DFT results

r²SCAN predicts that Hf2NiGe in P21/m has a volume of 17.3 Å³/atom. r²SCAN+U predicts that CrTiTaO<sub>6</sub> in No. 102 has a computed least direct gap of 2.37 eV and a computed band gap with spin-orbit coupling of 2.28 eV. r²SCAN+rVV10 gives Bi<sub>24</sub>RhAs<sub>7</sub>S<sub>48</sub> in No. 1 a formation energy of -0.34 eV/atom. r²SCAN+D4 predicts that Y2C electride in R-3m has a formation energy of -0.42 eV/atom. r²SCAN+rVV10 predicts that the (11-23) surface of Co2SbTe in P-6m2 has a work function of 4.63 eV. r²SCAN+rVV10 predicts that the (110) surface of Sc3GaO in Pm-3m has a surface energy of 1.66 J/m2. r²SCAN+U predicts that Ba2MnGe2O7 in P-421m has a formation energy of -2.51 eV/atom. r²SCAN gives Zn2OTe in I-42d a formation energy of -0.91 eV/atom. r²SCAN predicts that CaRuO3 in Pnma has an elongation of the equilibrium shape of 1.01, a flatness of the equilibrium shape of 1.02, a mean surface energy of the equilibrium shape of 1.442 J/m², a formation energy of a 5 nm particle of -1.948 eV per atom and a sphericity of the equilibrium shape of 0.96. r²SCAN+rVV10 gives LaO(O2) in Cmcm a formation energy of -2.37 eV/atom. r²SCAN+U predicts that Lu<sub>2</sub>Mo<sub>4</sub>O<sub>15</sub> in No. 2 has a computed band gap of 2.81 eV. r²SCAN predicts that the (013) face of Sc<sub>2</sub>SbS in No. 62 (slab: large) has an adsorption energy of O by r2SCAN of -2.731 eV.